Simulation summary

crystal  space group  functional  formation energy [eV per atom]
CoPa2MoO8  I-4, tetragonal  r2SCAN+U  -3.01